Calculated properties

* two-step (AB) thermal ALD of Mo on single-crystal Mo(110), A = MoF6, B = CH3OH, doses: 10 Pa for 2 s then 100 Pa for 10 s, with 5 s purges: a mean-field microkinetic model on rev-vdW-DF2 (worse than guessing on published processes) (remark: this model missed its lab check; saturation is unsure, as dense layers rebuild the surface; no growth of Mo, with solid C favoured; that may be false, as this functional puts deposition too far uphill) net Mo GPC at 300 °C 0.0079 atoms/nm²
* hexagonal AlN (aluminum nitride) in P63mc, cleavage fracture on (11-22) planes, wurtzite, non-planar (corrugated) fracture plane whose faces interpenetrate by 0.31 Å, Al outermost on one face, N on the other: r²SCAN longitudinal elastic constant normal to the plane 387 GPa
* cubic SiC (3C, F-43m) doped with 7.6×10²⁰ cm⁻³ B (1.56% of the Si sites), periodically repeated neutral dopants, lattice constants fixed at the undoped r2SCAN values, no SOC: HSE06 on r2SCAN geometries (remark: this method missed its lab check) computed shift in bandgap energy from the undoped to the doped crystal (host-like band edges) -0.060 eV
* Mg-doped GaP (F-43m, 6.25% of Ga sites substituted, 1.5×10²¹ cm⁻³), periodically repeated neutral dopants, lattice constants fixed at the undoped r2SCAN values, no SOC: TASK on r2SCAN geometries (remark: not checked against measurements) computed forbidden energy gap of the dopant-free host 2.369 eV
* amorphous In-Zn oxide (In:Zn = 2:1), O atom (neighbours Zn at 1.92 Å (which has 3 O), In at 2.06 Å (6 O), In at 2.09 Å (4 O); 2.63 Å from the defect) at an O vacancy (charge +2; the missing O was bonded to 3 In; nearest metals In at 2.4 Å, In at 2.5 Å, Zn at 2.8 Å, In at 3.2 Å and In at 3.4 Å), 1 eV broadening, energy scale calibrated to ZnO's measured peak: r2SCAN with half a core hole (remark: such values missed their lab check; a learned potential made the glass) oxygen K-edge photoabsorption onset (defined by σ reaching 0.25 Mb) 531.16 eV, O K-edge XAS intensity-weighted average energy (IWAE, 528–548 eV) 538.26 eV, 1st peak energy in O K-XANES (of 2 peaks) 533.4 eV, position of the 2nd of 2 oxygen K-edge absorption peaks 541.3 eV
* Mn diffusion along the Σ13 (510)[001] symmetric tilt grain boundary in fcc Cu: r²SCAN (remark: this method missed its lab check) segregation energy relative to the most stable site in bulk Cu (negative = favourable) -0.60 eV
* amorphous In-Ga-Zn oxide (In:Ga:Zn = 2:1:1), Ga atom (bonded to 5 O; to 4 O without the defect; 3.22 Å from the defect) at an O vacancy (charge +2; the missing O was bonded to 1 In, 2 Ga and 1 Zn; nearest metals In at 1.9 Å, Ga at 2.2 Å, Zn at 2.2 Å, Ga at 2.3 Å and Zn at 2.9 Å): HSE06 on r2SCAN geometries (remark: such values missed their lab check; a learned potential made the glass) ⁷¹Ga NMR quadrupolar coupling parameter C_Q -15.9 MHz
* diffusion of the interstitial O in bulk NiAl: RPBE (remark: the same calculation in r2SCAN missed its lab check) migration barrier Em 0.09 eV
* unsupported ultrathin film of rutile-phase TiO2 (P42/mnm) consisting of 6 cation planes parallel to (110), 2×1 lateral cell (38 Å²), no adsorbates, 1 substitutional Hf at Ti sites, dopants in the film centre: one-shot HSE06 on r2SCAN+rVV10 orbitals and geometries (remark: not checked against measurements; one-shot gaps come out too wide in this compound; the k-mesh can miss a band edge) χ (face with higher E_vac) 4.55 eV, χ (surface with lower E_vac) 4.33 eV, computed E_gap (counting any surface states) 3.9 eV
* bare Ru(0001) surface, band of the skeletal bend at CH bonded to two C and Ru (mixed with the bend of CH bonded to two C and Ru; skeletal bend at Ru bonded to two C and 9 Ru; the higher in wavenumber of 2 such; one mode per cell) at the reacting site after the step C5H5* → C5H4* + H* (earlier: Cp is adsorbed alone), cell area 1.0 nm²: GGA-PBEsol (remark: such values missed their lab check in r2SCAN+rVV10; the product may have lower forms) vibrational frequency in the harmonic approximation 749 cm^-1
* gaseous Tm(C17H29)2(BH4) (C17H29 has SMILES CC(C)(C)c1cc(C(C)(C)C)[c-](C(C)(C)C)c1), from the crystal with space group C2/c, 2 formula units per primitive cell: rev-vdW-DF2 dipole moment 3.66 D, average thulium–carbon bond length 2.636 Å, average thulium–boron bond length 2.626 Å
* a Ge dangling bond (backed by three Ge) near the interface of SiO2 on Ge(001), 1.1 Å into the Ge from interface 2, total charge 0, reaction: Ge• + HF → Ge-F + H: HISS (remark: one path at one site in one model; a route with other bond changes is lower; not checked against measurements) energy barrier from the initial state to the transition state 2.42 eV, reverse reaction barrier 0.65 eV
* beta-gallium(III) oxide, Li-C pair (Li_Ga–C_O), charge +1, spin 1/2, on the Ga site with 6 O at a mean 2.00 Å and the O site with 4 Ga at a mean 2.01 Å, about Cs symmetry, nucleus: O with 1 C at 1.39 Å and 1 Ga at 1.90 Å, 1.39 Å from the atom with the most spin, mean of 2 alike: r2SCAN on HSE06 geometries (remark: this charge is never the stable one; in a test radical the isotropic part was over 25% off the all-electron value) isotropic ¹⁷O hyperfine constant A_iso -33.7 MHz, axial component of the ¹⁷O hyperfine tensor, (A∥ − A_iso)/2 -15.0 MHz
* bare monoclinic HfO2(-111), N atom (bonded to 2 N, and to Hf of the surface) of intact adsorbed benzotriazole, coverage 0.76 per nm²: PBEsol ΔSCF on r2SCAN+rVV10 geometries (remark: its lab check passed, but had no case like this; at best metastable, as a reacted form is lower; less sure, as electrons probably drifted into a level that the hole pulls down) N 1s binding energy (referenced to the vacuum level of the adsorbate-free surface, calibrated to one measured line) 407.08 eV
* As atom with a dangling bond and two back bonds to Ga near the boundary between Al2O3 and As-terminated (001) GaAs, 0.7 Å into the GaAs from interface 1, the upper As-terminated (001) face of GaAs against Al2O3, total charge -1, reaction: As-H + H in a bond of the channel → bare As + H2: r²SCAN (remark: one path at one site in one model; the bonds that change differ from those named; the H2 is bound to the site; an end point may not be fully relaxed; more than one step, with one saddle converged; the path dips below its end; only H's modes are counted, with one too many at the saddle; not checked against measurements) zero-point energy correction to the forward activation energy, with hydrogen -0.049 eV, ZPE correction to the forward barrier (D) -0.035 eV, ΔE_ZPE,rev (H) -0.083 eV, zero-point vibrational energy correction to the reverse activation barrier, deuterium isotope -0.059 eV, ΔE_ZPE (reaction, H) 0.034 eV, ZPE correction to the reaction energy (D) 0.024 eV
* low quartz (silica), P-Hf pair (P_Si–Hf_Si), charge 0, spin 1/2, about C1 symmetry, nucleus: O with 1 Si at 1.63 Å, 1 P at 1.73 Å and 1 Hf at 2.82 Å, 1.73 Å from the atom with the most spin: r2SCAN on HSE06 geometries (remark: this charge is never the stable one) oxygen-17 quadrupole coupling constant (QCC) -5.80 MHz, Voronoi spin population of the atom 0.173 electrons
* gaseous LaFCl2, name: dichlorofluorolanthanum: binary-encounter-Bethe (BEB) theory on G0W0 levels//ωB97X-D3(BJ) (remark: not checked against measurements) electron-impact total ionization cross section (TICS) at 12 eV 0.269 Å², electron-impact total ionization cross section (TICS) at 15 eV 2.29 Å², electron-impact total ionization cross section (TICS) at 20 eV 5.43 Å², electron-impact total ionization cross section (TICS) at 30 eV 9.38 Å², electron-impact total ionization cross section (TICS) at 50 eV 12.7 Å², electron-impact total ionization cross section (TICS) at 70 eV 13.4 Å²
* transition state for gas-phase oxidative addition of H2S to Ni(CO)3 to give NiH(SH)(CO)3, singlet PES: ωB97X-D3(BJ) modulus of the imaginary frequency ω‡ 329 cm^-1, q_Hirshfeld (first reactant fragment) 0.30 e
* aqueous oxidation of the Si-Sb bond of Si(OH)3-SbH2 (a cluster model of antimony-doped silicon) by peracetic acid, 3 further explicit waters, etchant at 1 mol/L, a third alternative to the lowest path found, multistep oxidation: ωB97M-V/C-PCM//B3LYP-D4 (remark: this method missed its lab check; rough, as a constrained structure stands in for a saddle) largest free energy barrier at 25 °C measured from the reactants or any preceding minimum 92.6 kJ mol⁻¹
* the reaction Si3H8* → SiH3SiHSiH3* + H* on Ni/Si-terminated NiSi(111) precovered with 1.3 iPr-amd per nm², 1.54 nm² cell, iPr-amd: N,N'-diisopropylacetamidinate: r2SCAN+rVV10//rev-vdW-DF2 (remark: the same calculation in rev-vdW-DF2 missed its lab check on clean surfaces' barriers; an adsorbed state may be short-lived; a lower path, on which other bonds change too, may exist) activation energy of the reverse reaction from the separately adsorbed products 1.90 eV
* adsorbate-free InN(10-10), neutral Be atom on In's site, 1.61 nm² surface cell: HSE06-D3(BJ)//r2SCAN+rVV10 (remark: r2SCAN+rVV10 missed its lab check; may include the trapping of the dopant's carrier) total-energy difference E_surface layer − E_6th layer -2.42 eV, E_seg (layer 6 → layer 2), negative if favorable -1.19 eV, ΔE_seg(L6→L3), negative for favourable segregation -0.84 eV, segregation energy from layer 6 to layer 4, negative if favorable -0.51 eV
* non-crystalline In-Ga oxide of metal composition In:Ga = 1:2, Ga atom (bonded to 4 O; 3.72 Å from the defect) at interstitial H (charge -1; as H on metal; nearest metals Ga at 1.8 Å, In at 2.1 Å, In at 2.4 Å, In at 3.3 Å and Ga at 3.5 Å): r²SCAN (remark: not checked against measurements; a learned potential made the glass; usually not the lowest form at this charge; includes a lasting rearrangement of the glass; without the cell's charged background, about 0.2 eV higher per unit of positive charge; with the core hole its sign may differ) initial-state Ga 1s core-level binding energy shift relative to the Ga average in the defect-free film -0.24 eV, Ga 1s BE shift (initial state only, same atom, defective minus pristine) -0.12 eV
* gaseous Rh(MeCp)(cod), name: (1,5-cyclooctadiene)(methylcyclopentadienyl)rhodium: binary-encounter-Bethe (BEB) theory on G0W0 levels//ωB97X-D3(BJ) (remark: not checked against measurements) σ_max (total electron-impact ionization) 45.5 Å², electron energy at the peak of the ionisation cross section 70 eV
* amorphous Ga-Zn oxide (Ga:Zn = 5:1), Zn atom (with a share of the trapped electrons; neighbours O at 1.96, 2.01 and 2.04 Å; nearest metal Ga at 2.54 Å; 2.29 Å from the defect) at interstitial H (charge -1; as a hydroxyl; nearest metals Zn at 2.3 Å, Ga at 2.3 Å, Ga at 2.4 Å, Ga at 2.7 Å and Ga at 3.0 Å): HSE06 ΔSCF on r2SCAN geometries (remark: not checked against measurements; a learned potential made the glass; metals trap two of the electrons; includes a lasting rearrangement of the glass; without the cell's charged background, about 0.2 eV higher per unit of positive charge) Zn 2p core-level shift (CLS) from the mean Zn binding energy in the pristine film -0.40 eV
* cubic TiC (titanium carbide) in Fm-3m, vacancy-mediated migration of Ca, replacing titanium, with a titanium-site vacancy as its partner: PBEsol on r2SCAN geometries (remark: not checked against measurements; an upper bound; a lower path may be missing; activation energies built on it missed their lab check) migration barrier in all three dimensions 4.46 eV, highest transition-state energy among the impurity hops, referenced to the ground-state impurity–vacancy complex 4.35 eV
* cubic AuAl2 (purple plague) in Fm-3m, V_Au–Br complex: PBEsol on rescaled r2SCAN geometries (remark: not checked against measurements; the lowest interstitial has a host atom off its site, which may take a high barrier to reach; in the undisturbed crystal it would dissolve less, bind to vacancies much more strongly and perhaps move faster) log10 of the vacancy concentration per host atom required to trap 50% of the Br at 100 °C -39.1, log10 of the vacancy concentration per host atom required to trap 50% of the Br at 400 °C -21.8, log10 of the vacancy concentration per host atom required to trap 50% of the Br at 800 °C -13.8
* inward diffusion of O at the Ir(100) surface, 1.7 O atoms/nm², from its most stable site on the surface to that up to 2.15 Å deep: r2SCAN+rVV10 on rescaled rev-vdW-DF2 geometries (remark: the same calculation in rev-vdW-DF2 missed its lab check; the real surface reconstructs, unlike this one) overall electronic energy barrier (w/o ZPVE) 3.41 eV
* the reaction NiCp(NO)* → Ni(NO)* + (Cp)* on Si-terminated NiSi2(111) precovered with 15.6 Si per nm², 1.15 nm² cell: optB88-vdW//rev-vdW-DF2 (remark: the same calculation in rev-vdW-DF2 missed its lab check on clean surfaces' barriers; the surface itself rearranges; the clean surface was searched harder than the layer; only an estimate, as no saddle converged) ΔETS relative to the clean surface (gas-phase reference for both) 0.91 eV
* non-crystalline Ga-Zn oxide of metal composition Ga:Zn = 2:1, Zn atom (bonded to 4 O; 2.50 Å from the defect) at interstitial H (charge -1; as a hydroxyl; nearest metals Ga at 2.5 Å, Zn at 2.5 Å, Zn at 2.5 Å, Ga at 3.0 Å and Ga at 3.0 Å): LAK on r2SCAN geometries (remark: such values missed their lab check; a learned potential made the glass; metals trap two of the electrons; includes a lasting rearrangement of the glass) ⁶⁷Zn quadrupole coupling C_Q (eQV_zz/h) -21.6 MHz
* pristine Rh(111), Si atom (in SiH; bonded to H, and to 3 Rh of the surface) of the adsorbed product of the step SiH2Cl* → SiH2* + Cl* (earlier: SiH2Cl2 dissociates at its bond to Cl), adsorbed at a surface density of 1.01 × 10¹⁴ per cm²: RPBE ΔSCF on r2SCAN+rVV10 geometries (remark: not checked against measurements; the product may have lower forms) vacuum-referenced Si 2p3/2 binding-energy shift (work function of the adsorbate-free surface added) vs. gas-phase SiH2Cl2 (Si bonded to 2 H and 2 Cl) -4.61 eV
* tetragonal Ru2Al3 in I4/mmm, V_Al–B complex, vacancy-trapped B, energetically preferred among inequivalent Al sites, 4 Ru and 1 Al nearest neighbours, vacancy creation counted, relative to α-rhombohedral B, extracted Al to the pure element: PBEsol on rescaled r2SCAN geometries (remark: not checked against measurements) energy of solution ΔE_sol (ZPE not included) 1.14 eV
* wurtzite gallium nitride, substitutional Re impurity at the Ga site, charge +1, spin 1/2, about Cs symmetry, nucleus: Ga with 4 N at 1.92 to 2.00 Å, 3.1 Å from the atom with the most spin, mean of 4 alike: PBEsol on HSE06 geometries CQ(⁶⁹Ga) 19.5 MHz, Voronoi spin population of the atom 0.013 electrons